BaNiSi2 (Pmmn)
functional: r²SCAN
absorption cross section per unit volume of a small sphere in water from 400 to 700 nm: 15 μm²/μm³
absorption cross section per unit volume of a small sphere in water from 700 to 1350 nm: 7.0 μm²/μm³

Sc5Pt4Au (P4/mmm)
functional: r²SCAN
absorption cross section per unit volume of a small sphere in water from 400 to 700 nm: 32 μm²/μm³
absorption cross section per unit volume of a small sphere in water from 700 to 1350 nm: 5.2 μm²/μm³

ScTiCo (P4/nmm)
functional: r²SCAN
absorption cross section per unit volume of a small sphere in water from 400 to 700 nm: 11 μm²/μm³
absorption cross section per unit volume of a small sphere in water from 700 to 1350 nm: 4.9 μm²/μm³

Sr3Mg4Si4 (Immm)
functional: r²SCAN
absorption cross section per unit volume of a small sphere in water from 400 to 700 nm: 7.5 μm²/μm³
absorption cross section per unit volume of a small sphere in water from 700 to 1350 nm: 1.0 μm²/μm³

Rh8GeSb2 (Immm)
functional: r²SCAN
absorption cross section per unit volume of a small sphere in water from 400 to 700 nm: 11 μm²/μm³
absorption cross section per unit volume of a small sphere in water from 700 to 1350 nm: 2.4 μm²/μm³

Sc3Rh2Pd (P4/mmm)
functional: r²SCAN
absorption cross section per unit volume of a small sphere in water from 400 to 700 nm: 25 μm²/μm³
absorption cross section per unit volume of a small sphere in water from 700 to 1350 nm: 6.3 μm²/μm³

Zn17In2 (R-3m)
functional: r²SCAN
absorption cross section per unit volume of a small sphere in water from 400 to 700 nm: 4.2 μm²/μm³
absorption cross section per unit volume of a small sphere in water from 700 to 1350 nm: 1.2 μm²/μm³

Ca2Rh3Ir (P63/mmc)
functional: r²SCAN
absorption cross section per unit volume of a small sphere in water from 400 to 700 nm: 15 μm²/μm³
absorption cross section per unit volume of a small sphere in water from 700 to 1350 nm: 4.0 μm²/μm³

La2Ni3Zn2 (C2/m)
functional: r²SCAN
absorption cross section per unit volume of a small sphere in water from 400 to 700 nm: 17 μm²/μm³
absorption cross section per unit volume of a small sphere in water from 700 to 1350 nm: 5.7 μm²/μm³

Y8AsTe4S3 (R-3m)
functional: r²SCAN+rVV10
absorption cross section per unit volume of a small sphere in water from 400 to 700 nm: 24 μm²/μm³
absorption cross section per unit volume of a small sphere in water from 700 to 1350 nm: 11 μm²/μm³

CaLa2ScBi4 (P2/m)
functional: r²SCAN+rVV10
absorption cross section per unit volume of a small sphere in water from 400 to 700 nm: 13 μm²/μm³
absorption cross section per unit volume of a small sphere in water from 700 to 1350 nm: 8.2 μm²/μm³

Sc2PdAl3 (P63/mmc)
functional: r²SCAN
absorption cross section per unit volume of a small sphere in water from 400 to 700 nm: 19 μm²/μm³
absorption cross section per unit volume of a small sphere in water from 700 to 1350 nm: 5.6 μm²/μm³

Ti2Pd6Au (C2/m)
functional: r²SCAN
absorption cross section per unit volume of a small sphere in water from 400 to 700 nm: 8.0 μm²/μm³
absorption cross section per unit volume of a small sphere in water from 700 to 1350 nm: 3.3 μm²/μm³

UFeGeN (P4/nmm)
functional: r²SCAN
absorption cross section per unit volume of a small sphere in water from 400 to 700 nm: 14 μm²/μm³
absorption cross section per unit volume of a small sphere in water from 700 to 1350 nm: 6.3 μm²/μm³

Sm2CoGa8 (P4/mmm)
functional: r²SCAN
absorption cross section per unit volume of a small sphere in water from 400 to 700 nm: 11 μm²/μm³
absorption cross section per unit volume of a small sphere in water from 700 to 1350 nm: 3.9 μm²/μm³

Hf4Fe5Al (P4/mmm)
functional: r²SCAN
absorption cross section per unit volume of a small sphere in water from 400 to 700 nm: 11 μm²/μm³
absorption cross section per unit volume of a small sphere in water from 700 to 1350 nm: 4.9 μm²/μm³

SrAg4Ga2 (Cmmm)
functional: r²SCAN
absorption cross section per unit volume of a small sphere in water from 400 to 700 nm: 25 μm²/μm³
absorption cross section per unit volume of a small sphere in water from 700 to 1350 nm: 5.3 μm²/μm³

Hg2SnGeAs4 (I-4)
functional: r²SCAN+rVV10
absorption cross section per unit volume of a small sphere in water from 400 to 700 nm: 11 μm²/μm³
absorption cross section per unit volume of a small sphere in water from 700 to 1350 nm: 3.3 μm²/μm³

WNi (P21/m)
functional: r²SCAN
absorption cross section per unit volume of a small sphere in water from 400 to 700 nm: 10 μm²/μm³
absorption cross section per unit volume of a small sphere in water from 700 to 1350 nm: 4.0 μm²/μm³

YPt2ZnAl (I-4m2)
functional: r²SCAN
absorption cross section per unit volume of a small sphere in water from 400 to 700 nm: 26 μm²/μm³
absorption cross section per unit volume of a small sphere in water from 700 to 1350 nm: 3.9 μm²/μm³

BaAgZnGe2 (I-4m2)
functional: r²SCAN
absorption cross section per unit volume of a small sphere in water from 400 to 700 nm: 13 μm²/μm³
absorption cross section per unit volume of a small sphere in water from 700 to 1350 nm: 8.1 μm²/μm³

PdIrTe6 (R-3)
functional: r²SCAN+rVV10
absorption cross section per unit volume of a small sphere in water from 400 to 700 nm: 13 μm²/μm³
absorption cross section per unit volume of a small sphere in water from 700 to 1350 nm: 3.3 μm²/μm³

ZrPdCu2 (Pmmn)
functional: r²SCAN
absorption cross section per unit volume of a small sphere in water from 400 to 700 nm: 12 μm²/μm³
absorption cross section per unit volume of a small sphere in water from 700 to 1350 nm: 5.8 μm²/μm³

Fe2NiAuN (P4/mmm)
functional: r²SCAN
absorption cross section per unit volume of a small sphere in water from 400 to 700 nm: 14 μm²/μm³
absorption cross section per unit volume of a small sphere in water from 700 to 1350 nm: 5.3 μm²/μm³